DFT results

LaIr$_2$Al$_2$ [I4/mmm, No. 139] by DFT-r2SCAN => volume 19.1 Å³ per atom
Rb$_2$CaHg$_2$Se$_4$ [C2/m, No. 12] by r²SCAN+rVV10 => electrons per atom (filled shells, Rb 4p) 6.0, band centre from the valence band top (filled shells, Rb 4p) -10.72 eV, electrons per atom (filled shells, Hg 5d) 10, band centre from the valence band top (filled shells, Hg 5d) -6.59 eV, electrons per atom (filled shells, Se 4p) 5.1, band centre from the valence band top (filled shells, Se 4p) -1.63 eV